Calculated properties

formula, space group, system, method, remark, result
SiI₃OCH(CH₂N(CH₃)₂)(CH₃)* on NiSi₂(111) (Si-terminated), -, -, detailed balance with unit sticking on rev-vdW-DF2, this method missed its lab check on binding energies, log10 k_des (s⁻¹) at 200 °C 6.3; log10 k_des (s⁻¹) at 300 °C 8.6; log10 k_des (s⁻¹) at 400 °C 10.2
sinoite (Si₂ON₂), -, Mo dopant on a Si site, DD-RSH-CAM, -, "no-phonon line energy for electron trapping by the defect in charge state +1 5.14 eV; lattice reorganization energy λ (e⁻ capture, initial q = +1) 1.00 eV; average vibrational quantum for electron capture by a centre of charge +1 115 meV; lower limit of the Huang-Rhys parameter for electron capture at q = +1 8.6; classical activation energy for non-radiative electron capture by a centre of charge +1 4.31 eV; E_em (radiative e⁻ capture, initial charge +1) 4.14 eV"
ReAl₆, "Cmcm, no. 63", "Re on the Al site, 8-fold Wyckoff position with site symmetry 2..", r²SCAN + dilute-defect thermodynamics, not checked against measurements, Arrhenius formation energy at 300 °C at exact stoichiometry 2.48 eV; effective formation energy at 300 °C with 0.2 at.% excess Al 3.73 eV; effective formation energy at 300 °C with 0.2 at.% excess Re 0.54 eV
bimolecular gas-phase abstraction step CH₃ + CoCl₂ → CH₃Cl + CoCl, -, -, transition-state theory with Eckart tunneling on ωB97M-V//ωB97X-D3(BJ), "not checked against measurements; part of the path wasn't followed, so the barrier may be higher", base-10 logarithm of the limiting high-pressure rate constant k_∞ in cm³ molecule⁻¹ s⁻¹ at 100 °C -14.9; base-10 logarithm of the limiting high-pressure rate constant k_∞ in cm³ molecule⁻¹ s⁻¹ at 200 °C -14.3; base-10 logarithm of the limiting high-pressure rate constant k_∞ in cm³ molecule⁻¹ s⁻¹ at 300 °C -14.0; base-10 logarithm of the limiting high-pressure rate constant k_∞ in cm³ molecule⁻¹ s⁻¹ at 400 °C -13.8
"Ir-substituted C54-TiSi₂(111) (Si-terminated, one Si → Ir, site depth 0.6 Å)", -, "lattice parameters a < b < c, Ir moves off the lattice site on relaxation", RPBE on rescaled rev-vdW-DF2 geometries, "the same calculation in rev-vdW-DF2 missed its lab check on pure metals; the clean surface is partly reconstructed; metastable, as a structure with a displaced host atom lies lower", energy to replace one silicon atom with iridium using the elemental solids as reservoirs 0.29 eV; energy of segregation from the corresponding site 4.4 Å deep to this site (negative if favorable) -0.15 eV
otherwise clean Si(001)-2×1 with one C atom in the nearest top site of the same kind that isn't bonded to the site, -, "reaction SiH3* → SiH2* + H* (decomposition of an adsorbed fragment; the group's H moves to a surface Si atom that is three or more bonds from its site, and its Si atom bonds to a surface Si atom that is bonded to its site) at the two atoms of one dimer (Si-SiH3 and Si-H), 2.36 nm² surface cell", HSE06-D3(BJ)//r²SCAN+rVV10, not checked against measurements; a bare dimer is flat rather than buckled in some state; its electronic state is in doubt, "reaction energy to the product, at the best site found -0.76 eV"
a-Al₂O₃ slab with 7.2 surface OH per nm², -, "tricarbonyl(cycloheptatriene)molybdenum adsorbed on a full inhibitor layer of acetic acid (bound by AcOH + OH* → C2H3O2* + H2O; 5.4 per nm²), less one molecule per cell,, 10 Pa gas pressure, 1.11 nm² cell", transition-state theory on r²SCAN+rVV10, not checked against measurements; one patch of a glass that a learned potential made; the reference layer relaxed to a lower form; the slab has a lower form; with estimated vibrations, "log10 θ_mol,eq (fractional, non-reactive) at 250 °C -6.5"
low-density non-crystalline InGaZnO₄ (mass density 5.53 g/cm³), -, "O atom (bonded to 3 Ga and 1 Zn; 3.69 Å from the defect) at interstitial H (charge -1; as H on metal; nearest metals Zn at 1.6 Å, Zn at 1.7 Å, In at 3.2 Å, In at 3.4 Å and Zn at 3.4 Å)", HSE06 on r²SCAN geometries, such values missed their lab check; a learned potential made the glass; usually not the lowest form at this charge, ¹⁷O quadrupole coupling constant (C_Q) 4.04 MHz